| formula | theory | remark | result |
|---|---|---|---|
| tetragonal Ta₂Se(001)/rhombohedral PdCoO₂(0001) junction | r²SCAN+rVV10 | - | ideal work of separation (W_sep) 2.45 J m-2; minimum distance across the interface d_min 2.32 angstrom; ΔΦ (Ta₂Se relative to PdCoO₂) -0.74 eV |
| tetragonal cadmium diarsenide (100) on a rhombohedral alumina(0001) substrate | r²SCAN+rVV10 with HSE06 band edges | - | VBM of CdAs₂ relative to Al₂O₃ 4.41 eV; CBM of CdAs₂ relative to Al₂O₃ -2.88 eV |
| tungsten(110) coating on aluminum fluoride (112̄0) | r²SCAN+rVV10 | this method failed a lab check: a work of adhesion's change between two substrates | separation work 0.64 J m-2; work of adhesion (capped at twice the metal surface energy) 0.64 J m-2; contact angle (CA) 147 degrees |
| pentatantalum trisilicide/silicon(111) metal-semiconductor junction, with C segregated at the interface | r²SCAN with HSE06 band edges | this method failed its lab check | n-type barrier height 0.52 eV; p-type barrier height 0.60 eV |
| I4/mmm La2O2Te(102) on Pm-3m PbTiO3(100) | r²SCAN+rVV10 | - | ideal work of separation (W_sep) 1.63 J m-2; minimum distance across the interface d_min 1.85 angstrom; interface dipole potential -1.06 eV |
| crystalline Ti₃AlN₄ gate electrode on a-HfSiO₄, with 4.5 interfacial O atoms per nm² | r2SCAN | a learned potential made the glass; this method failed its lab check | effective work function 5.039 eV |
| CuAu(101) coating on tantalum pentoxide (100) | r²SCAN+rVV10 | this method failed a lab check: a work of adhesion's change between two substrates | separation work 0.83 J m-2; work of adhesion (capped at twice the metal surface energy) 0.83 J m-2; contact angle (CA) 114 degrees |
| a-Ta₀.₈Nd₀.₂O₂.₃ deposited on 4H-SiC | r²SCAN with hybrid band edges | a learned potential made the glass; 4f levels left out | VBO (barrier for holes from 4H-SiC into Ta₀.₈Nd₀.₂O₂.₃) 2.185 eV |